First-principles data

We ran r2SCAN+rVV10 on initially bare Mo(110), after adsorbing 3.6 S per nm² (0.84 nm² cell) (remark: this method missed its lab check on level shifts) and found that its WF is 4.92 eV and its Δφ vs. the unmodified surface is 0.26 eV.
When Al-terminated Al3Ta(110) with an adlayer of OH (surface cell area 1.4 nm²) is calculated with rev-vdW-DF2 (remark: the surface itself rearranges; may be far too high, as forms that rebuild the surface were set aside), the eΦ at an adsorbate coverage of 12.9 per nm² is 3.01 eV and the average net Bader charge on each adsorbate at 12.9 nm^-2 is -0.90 e.
We ran rev-vdW-DF2 on CH3CH(CH2)CH3/IrAl(110), Al/Ir-terminated surface (surface cell area 1.02 nm²) (remark: the surface itself rearranges; a forced packing, past saturation) and found that its eΦ at an adsorbate coverage of 6.8 per nm² is 4.12 eV and its average net Bader charge on each adsorbate at 6.8 nm^-2 is -0.39 e.
We ran PBEsol on rescaled r2SCAN geometries on a freestanding 1.08 nm (0001) film of osmium (Os) (P63/mmc) (5 ML thick) (remark: this method missed its lab check on elements' work functions) and found that its work function Φ is 5.39 eV.
When an adlayer of chd on Ru/Si-terminated CsCl-type RuSi(110) (1.7 nm² cell, chd: 1,3-cyclohexadiene) is calculated with rev-vdW-DF2, the eΦ at an adsorbate coverage of 0.6 per nm² is 4.54 eV, the average net Bader charge on each adsorbate at 0.6 nm^-2 is -0.17 e, the eΦ at an adsorbate coverage of 1.2 per nm² is 4.12 eV, the average net Bader charge on each adsorbate at 1.2 nm^-2 is -0.23 e, the eΦ at an adsorbate coverage of 1.8 per nm² is 3.76 eV and the average net Bader charge on each adsorbate at 1.8 nm^-2 is -0.27 e.
We ran RPBE//r2SCAN+rVV10 on initially bare Ru(0001), after adsorbing 4.0 Cl per nm² (0.76 nm² cell) (remark: r2SCAN+rVV10 missed its lab check on level shifts) and found that its WF is 4.72 eV and its Δφ vs. the unmodified surface is -0.08 eV.
When an adlayer of Al(CH3) on Al-terminated Al3Ti(110) (1.4 nm² cell) is calculated with rev-vdW-DF2, the eΦ at an adsorbate coverage of 5.7 per nm² is 4.36 eV, the average net Bader charge on each adsorbate at 5.7 nm^-2 is 0.02 e, the eΦ at an adsorbate coverage of 8.6 per nm² is 4.67 eV, the average net Bader charge on each adsorbate at 8.6 nm^-2 is 0.02 e, the eΦ at an adsorbate coverage of 10.0 per nm² is 4.14 eV and the average net Bader charge on each adsorbate at 10.0 nm^-2 is -0.03 e.
When free-standing graphene with a Stone-Wales defect (periodic sheet model, 72 atoms per supercell) is calculated with r2SCAN+rVV10, the work function is 4.31 eV.
When a SiH adlayer on the Si-terminated PtSi(011) surface (axes b < a < c) (surface cell area 1.58 nm²) is calculated with rev-vdW-DF2, the eΦ at an adsorbate coverage of 0.6 per nm² is 4.95 eV, the average net Bader charge on each adsorbate at 0.6 nm^-2 is 0.57 e, the eΦ at an adsorbate coverage of 2.5 per nm² is 4.81 eV, the average net Bader charge on each adsorbate at 2.5 nm^-2 is 0.28 e, the eΦ at an adsorbate coverage of 5.1 per nm² is 4.51 eV and the average net Bader charge on each adsorbate at 5.1 nm^-2 is 0.23 e.
We ran rev-vdW-DF2//r2SCAN+rVV10 on NiAl(110) slab, initially bare, with O surface coverage of 4.3 atoms per square nanometre (0.92 nm² surface cell) (remark: r2SCAN+rVV10 missed its lab check on level shifts) and found that its WF is 5.19 eV and its Δφ vs. the unmodified surface is 0.30 eV.
When an adlayer of Me-amd on Al-terminated θ-CuAl2(001) (1.46 nm² cell, Me-amd: N,N'-dimethylacetamidinate) is calculated with rev-vdW-DF2 (remark: the surface itself rearranges; at best metastable in rev-vdW-DF2; may be far too high, as forms that rebuild the surface were set aside), the eΦ at an adsorbate coverage of 4.8 per nm² is 2.15 eV and the average net Bader charge on each adsorbate at 4.8 nm^-2 is -0.95 e.
We ran RPBE on rescaled r2SCAN geometries on a free-standing [010] nanowire (d = 1.06 nm) of rhodium silicide (RhSi) (Pnma) (20 atoms per unit cell, composition Rh10Si10) (remark: this method missed its lab check on elements' work functions; partly reconstructed from the ideal cut) and found that its work function Φ is 4.35 eV.